{"formula": "Rb2TiH5", "sg": "P4/mmm", "xc": "PBEsol+DMFT", "largest lasting moment of a d shell in the paramagnet [μB]": 1.020, "largest instantaneous moment of a d shell [μB]": 1.507}
{"formula": "Rb₄In₄As₃P", "sg": "P1, triclinic", "xc": "HSE06", "density [g/cm³]": 4.445, "mean distance to the nearest neighbour [Å]": 2.925, "lattice constant a [Å]": 6.065, "lattice constant b [Å]": 8.653, "lattice constant c [Å]": 9.212, "mean distance from the Rb site to its 4 nearest neighbours [Å]": 3.461}
{"formula": "K₂AlGaSe₄", "sg": "C2, monoclinic", "case": "C2 site ordering, fraction of unlike pairs = 100%", "xc": "HSE06", "calculated band gap [eV]": 3.57}
{"formula": "VSn₂PtS₈", "sg": "P2/m, monoclinic", "case": "uniaxially strained by -3.6% along [100]", "xc": "r2SCAN+rVV10", "net magnetic moment [μB/atom]": 0.08}
{"formula": "Sc₅GaAs₆", "sg": "P4/mmm, tetragonal", "xc": "PET-OMAD-S (machine-learned potential)", "formation energy [eV/atom]": -1.15}
{"formula": "Mn3IrRhSe8", "sg": "Cm", "case": "at 4 GPa", "xc": "HSE06", "remark": "not the ground state; doubtful: this method may have relaxed the cell to another structure than the given one", "volume [Å³/atom]": 20.4}
{"formula": "BaAgNaSe₂", "sg": "Cmme, orthorhombic", "xc": "SevenNet-l3i5+D3(BJ) (machine-learned potential)", "remark": "without LO-TO splitting", "highest zone-center phonon frequency [cm-1]": 329}
{"formula": "In3P2As", "sg": "I4/mmm", "xc": "HSE06", "density of states within about 0.2 eV of the Fermi level [states/eV per atom]": 0.403}
{"formula": "Pb₆SSeTe₄", "sg": "Cm, monoclinic", "case": "-3% (100) biaxial strain, out-of-plane dimension fixed", "xc": "r2SCAN+rVV10", "calculated smallest direct gap [eV]": 0.493}
{"formula": "InBN₂", "sg": "R3m, rhombohedral", "xc": "GW (G0W0 from HSE06)", "calculated band gap [eV]": 2.31}
{"formula": "PbMgYTaO₆", "sg": "F4̄3m, cubic", "xc": "PBEsol", "calculated band gap [eV]": 3.22}
{"formula": "PdNiF₆", "sg": "R3̄, rhombohedral", "case": "↑↑ spin arrangement", "xc": "PBEsol", "net magnetic moment [μB/atom]": 0.25, "experiment": "PdNiF6 (LiSbF6 type, R-3): saturation moment per atom = 0.177 μB (4.2 K, magnetization vs 1/H)"}